compound & case & theory & remark & result \\
\hline
CH₂C(O)CHC(CH)O* + O* → CH₂C(O)CHC(C)O* + OH* step on the (211) surface of Rh & - & harmonic transition-state theory on RPBE//rev-vdW-DF2 & - & log10 k_fwd (s⁻¹ per site, unit coverages) at 200 °C -0.6; log10 k_fwd (s⁻¹ per site, unit coverages) at 300 °C 1.8; log10 k_fwd (s⁻¹ per site, unit coverages) at 400 °C 3.6; log10 of the reverse rate coefficient in s⁻¹ per surface site at 300 °C, for unit coverages of the reacting species -2.7 \\
elementary step C₂H₄* → CH₂CH* + H* on NiAl(110) (Al/Ni termination, Al(CH₃) precoverage 6.4 nm⁻²) & slab cell with a surface area of 0.94 nm² & harmonic transition-state theory on RPBE//rev-vdW-DF2 & the layer rearranges into a higher form than its reference, and a lower one may exist; only an estimate, as no saddle converged & log10(k1/s⁻¹), forward step, T = 200 °C -12.7; log10(k1/s⁻¹), forward step, T = 300 °C -8.6; log10(k1/s⁻¹), forward step, T = 400 °C -5.8; log10 of the reverse rate coefficient in s⁻¹ per surface site at 300 °C, for unit coverages of the reacting species 8.7; log10(sr) at 300 °C, with sr the reactive sticking coefficient without blocking by the layer -23.4 \\
reaction RuCp2* → Ru(Cp)* + (Cp)* on Ru(10-15) & - & harmonic transition-state theory on RPBE//rev-vdW-DF2 & DFT didn't follow the whole path & log10(k1/s⁻¹), forward step, T = 200 °C 11.0; log10(k1/s⁻¹), forward step, T = 300 °C 11.2; log10(k1/s⁻¹), forward step, T = 400 °C 11.3; log10 of the reverse rate coefficient in s⁻¹ per surface site at 300 °C, for unit coverages of the reacting species -6.2; log10 γ at 300 °C, γ = reaction probability per gas-surface collision -0.1 \\
Ir(cyclo[CCHCHCHCH])* → Ir* + cyclo[CCHCHCHCH]* on Al/Ir-terminated IrAl(110) & - & harmonic transition-state theory on RPBE//rev-vdW-DF2 & - & log10(k1/s⁻¹), forward step, T = 200 °C -1.5; log10(k1/s⁻¹), forward step, T = 300 °C 1.1; log10(k1/s⁻¹), forward step, T = 400 °C 2.9; log10 of the reverse rate coefficient in s⁻¹ per surface site at 300 °C, for unit coverages of the reacting species 11.8 \\
MoCl₂* → MoCl* + Cl* on Mo(110) & - & harmonic transition-state theory on rev-vdW-DF2 & this method missed its lab check on barriers & log10(k1/s⁻¹), forward step, T = 200 °C 8.8; log10(k1/s⁻¹), forward step, T = 300 °C 9.5; log10(k1/s⁻¹), forward step, T = 400 °C 10.0; log10 of the reverse rate coefficient in s⁻¹ per surface site at 300 °C, for unit coverages of the reacting species 9.9 \\
elementary step SiH₃N(CH₃)₂* + * → N(CH₃)₂* + SiH₃* on tetragonal MoSi₂(112) with Si termination & - & harmonic transition-state theory on rev-vdW-DF2 & this method missed its lab check on barriers & log10(k1/s⁻¹), forward step, T = 200 °C 8.1; log10(k1/s⁻¹), forward step, T = 300 °C 8.9; log10(k1/s⁻¹), forward step, T = 400 °C 9.4; log10 of the reverse rate coefficient in s⁻¹ per surface site at 300 °C, for unit coverages of the reacting species 2.1; log10 γ at 300 °C, γ = reaction probability per gas-surface collision 0.0 \\
reaction MoH2Cp2* → MoHCp2* + H* on Mo/N-terminated β-Mo2N(001) & - & harmonic transition-state theory on r2SCAN+rVV10//rev-vdW-DF2 & the same calculation in rev-vdW-DF2 missed its lab check on barriers; it probably has a faster way to split & log10(k1/s⁻¹), forward step, T = 200 °C 9.1; log10(k1/s⁻¹), forward step, T = 300 °C 9.8; log10(k1/s⁻¹), forward step, T = 400 °C 10.4; log10 of the reverse rate coefficient in s⁻¹ per surface site at 300 °C, for unit coverages of the reacting species 11.0; log10 γ at 300 °C, γ = reaction probability per gas-surface collision 0.0 \\
bond scission in CH₂OH* giving CH₂* and OH* on C49-TiSi₂(021) terminated by Si atoms (lattice constants a < c < b) & - & harmonic transition-state theory on optB88-vdW//rev-vdW-DF2 & the same calculation in rev-vdW-DF2 missed its lab check on barriers; the surface itself rearranges & log10(k1/s⁻¹), forward step, T = 200 °C 5.0; log10(k1/s⁻¹), forward step, T = 300 °C 6.4; log10(k1/s⁻¹), forward step, T = 400 °C 7.4; log10 of the reverse rate coefficient in s⁻¹ per surface site at 300 °C, for unit coverages of the reacting species -5.5 \\
the reaction CO* → C* + O* on Si-terminated NiSi2(111) & - & harmonic transition-state theory on optB88-vdW//rev-vdW-DF2 & the same calculation in rev-vdW-DF2 missed its lab check on barriers & log10(k1/s⁻¹), forward step, T = 200 °C -3.0; log10(k1/s⁻¹), forward step, T = 300 °C -0.4; log10(k1/s⁻¹), forward step, T = 400 °C 1.4; log10 of the reverse rate coefficient in s⁻¹ per surface site at 300 °C, for unit coverages of the reacting species 4.3; log10 γ at 300 °C, γ = reaction probability per gas-surface collision -13.8 \\
SiCl₂I(ads) → SiClI(ads) + Cl(ads) on Ni-terminated δ-Ni₂Si(100) (axes b < a < c) & - & harmonic transition-state theory on optB88-vdW//rev-vdW-DF2 & the same calculation in rev-vdW-DF2 missed its lab check on barriers; a bond is so stretched that an adsorbate may be little more than its pieces & log10(k1/s⁻¹), forward step, T = 200 °C 9.1; log10(k1/s⁻¹), forward step, T = 300 °C 9.8; log10(k1/s⁻¹), forward step, T = 400 °C 10.3 \\
the reaction C2H4* + O* → CH2CH* + OH* on Ni(111) & - & harmonic transition-state theory on rev-vdW-DF2 & this method missed its lab check on barriers & log10 k_fwd (s⁻¹ per site, unit coverages) at 200 °C 1.1; log10 k_fwd (s⁻¹ per site, unit coverages) at 300 °C 3.2; log10 k_fwd (s⁻¹ per site, unit coverages) at 400 °C 4.6; log10 of the reverse rate coefficient in s⁻¹ per surface site at 300 °C, for unit coverages of the reacting species 5.0 \\
process Al(Me-amd)(C₂H₅)₂_ad → Al(Me-amd)(C₂H₅)_ad + C₂H₅_ad on the Al/Sc-terminated Al₃Sc(111) slab & Me-amd: N,N'-dimethylacetamidinate & harmonic transition-state theory on RPBE//rev-vdW-DF2 & the reactant is unbound in this method, so this means little & log10(k1/s⁻¹), forward step, T = 200 °C 6.6; log10(k1/s⁻¹), forward step, T = 300 °C 7.7; log10(k1/s⁻¹), forward step, T = 400 °C 8.4 \\
decomposition of adsorbed SiH₃Br to adsorbed SiH₂Br and adsorbed H on silicon-terminated TiSi(210) (indexed with b < c < a) & - & harmonic transition-state theory on RPBE//rev-vdW-DF2 & it probably has a faster way to split & log10(k1/s⁻¹), forward step, T = 200 °C 11.9; log10(k1/s⁻¹), forward step, T = 300 °C 12.1; log10(k1/s⁻¹), forward step, T = 400 °C 12.3; log10 of the reverse rate coefficient in s⁻¹ per surface site at 300 °C, for unit coverages of the reacting species 12.0; log10 γ at 300 °C, γ = reaction probability per gas-surface collision -0.1 \\
reaction Ti(N(CH3)2)2CpN* → Ti(N(CH3)2)CpN* + N(CH3)2* on N/Ti-terminated TiN(100) & - & harmonic transition-state theory on RPBE//rev-vdW-DF2 & the saddle has no imaginary mode on a rigid slab; the barrier may be too low, as DFT didn't follow the whole path & log10(k1/s⁻¹), forward step, T = 200 °C 10.4; log10(k1/s⁻¹), forward step, T = 300 °C 10.7; log10(k1/s⁻¹), forward step, T = 400 °C 11.0; log10 of the reverse rate coefficient in s⁻¹ per surface site at 300 °C, for unit coverages of the reacting species 0.6 \\
decomposition of adsorbed SiH₂Cl₂ to adsorbed SiH₂Cl and adsorbed Cl on silicon-terminated HfSi(210) (indexed with b < c < a) & - & harmonic transition-state theory on rev-vdW-DF2 & this method missed its lab check on barriers; it probably has a faster way to split & log10(k1/s⁻¹), forward step, T = 200 °C 10.7; log10(k1/s⁻¹), forward step, T = 300 °C 11.0; log10(k1/s⁻¹), forward step, T = 400 °C 11.2; log10 of the reverse rate coefficient in s⁻¹ per surface site at 300 °C, for unit coverages of the reacting species 5.9; log10 γ at 300 °C, γ = reaction probability per gas-surface collision 0.0 \\
reaction Ti(CH3CH(CH2)CH3)(N(CH3)2)2Cl* → Ti(CH3C(CH2)CH3)(N(CH3)2)2Cl* + H* on Al-terminated Al3Ti(110) & - & harmonic transition-state theory on optB88-vdW//rev-vdW-DF2 & the same calculation in rev-vdW-DF2 missed its lab check on barriers; further bonds break past the saddle & log10(k1/s⁻¹), forward step, T = 200 °C 3.2; log10(k1/s⁻¹), forward step, T = 300 °C 5.1; log10(k1/s⁻¹), forward step, T = 400 °C 6.4; log10 of the reverse rate coefficient in s⁻¹ per surface site at 300 °C, for unit coverages of the reacting species 7.2 \\
reaction AlCpI* → AlI* + (Cp)* on Al/Rh-terminated RhAl(110) & - & harmonic transition-state theory on rev-vdW-DF2 & this method missed its lab check on barriers & log10(k1/s⁻¹), forward step, T = 200 °C 10.3; log10(k1/s⁻¹), forward step, T = 300 °C 10.9; log10(k1/s⁻¹), forward step, T = 400 °C 11.3; log10 of the reverse rate coefficient in s⁻¹ per surface site at 300 °C, for unit coverages of the reacting species 10.5 \\
reaction CH₃CH(a) → CH₂CH(a) + H(a) on PtSi(011), Si termination, b < a < c axis convention & - & harmonic transition-state theory on optB88-vdW//rev-vdW-DF2 & the same calculation in rev-vdW-DF2 missed its lab check on barriers & log10(k1/s⁻¹), forward step, T = 200 °C 9.8; log10(k1/s⁻¹), forward step, T = 300 °C 10.4; log10(k1/s⁻¹), forward step, T = 400 °C 10.7; log10 of the reverse rate coefficient in s⁻¹ per surface site at 300 °C, for unit coverages of the reacting species 3.9 \\
dissociation of adsorbed TaH(CH₃)₃Cl into Ta(CH₃)₃Cl* and H* on Al-terminated Al₃Ta(110) & - & harmonic transition-state theory on optB88-vdW//rev-vdW-DF2 & the same calculation in rev-vdW-DF2 missed its lab check on barriers & log10(k1/s⁻¹), forward step, T = 200 °C 7.6; log10(k1/s⁻¹), forward step, T = 300 °C 8.6; log10(k1/s⁻¹), forward step, T = 400 °C 9.3; log10 of the reverse rate coefficient in s⁻¹ per surface site at 300 °C, for unit coverages of the reacting species 9.4 \\
TaF₅* + SiH₃* → TaF₄* + SiH₃F* step on the (101̄2) surface of TaSi₂ with Si termination & - & harmonic transition-state theory on optB88-vdW//rev-vdW-DF2 & the same calculation in rev-vdW-DF2 missed its lab check on barriers; the saddle is only one stage's, and another may be higher; DFT didn't follow the whole path & log10 k_fwd (s⁻¹ per site, unit coverages) at 200 °C 3.5; log10 k_fwd (s⁻¹ per site, unit coverages) at 300 °C 4.9; log10 k_fwd (s⁻¹ per site, unit coverages) at 400 °C 5.9; log10 of the reverse rate coefficient in s⁻¹ per surface site at 300 °C, for unit coverages of the reacting species 4.2 \\
scission of surface-bound CHCHCCHC into surface-bound CHCCHC and CH on Co(0001) & - & harmonic transition-state theory on r2SCAN+rVV10//rev-vdW-DF2 & the same calculation in rev-vdW-DF2 missed its lab check on barriers; its magnetic state may differ from rev-vdW-DF2's & log10(k1/s⁻¹), forward step, T = 200 °C -0.5; log10(k1/s⁻¹), forward step, T = 300 °C 1.9; log10(k1/s⁻¹), forward step, T = 400 °C 3.6; log10 of the reverse rate coefficient in s⁻¹ per surface site at 300 °C, for unit coverages of the reacting species 4.1 \\
dissociation of adsorbed BH into adsorbed B and H on W(110) & - & harmonic transition-state theory on optB88-vdW//rev-vdW-DF2 & the same calculation in rev-vdW-DF2 missed its lab check on barriers & log10(k1/s⁻¹), forward step, T = 200 °C 6.7; log10(k1/s⁻¹), forward step, T = 300 °C 7.7; log10(k1/s⁻¹), forward step, T = 400 °C 8.4; log10 of the reverse rate coefficient in s⁻¹ per surface site at 300 °C, for unit coverages of the reacting species 8.5 \\
the reaction CO* → C* + O* on Al-terminated γ-TiAl(110) & - & harmonic transition-state theory on RPBE//rev-vdW-DF2 & - & log10(k1/s⁻¹), forward step, T = 200 °C 7.6; log10(k1/s⁻¹), forward step, T = 300 °C 8.5; log10(k1/s⁻¹), forward step, T = 400 °C 9.1; log10 of the reverse rate coefficient in s⁻¹ per surface site at 300 °C, for unit coverages of the reacting species -5.9; log10 γ at 300 °C, γ = reaction probability per gas-surface collision -0.6 \\
elementary step AlClI* → AlI* + Cl* at the Al/Co-terminated (110) surface of CoAl & - & harmonic transition-state theory on RPBE//rev-vdW-DF2 & a bond is so stretched that an adsorbate may be little more than its pieces; the barrier may be far too high, as the path may not begin at the reactant's lowest pose & log10(k1/s⁻¹), forward step, T = 200 °C 2.7; log10(k1/s⁻¹), forward step, T = 300 °C 4.4; log10(k1/s⁻¹), forward step, T = 400 °C 5.6 \\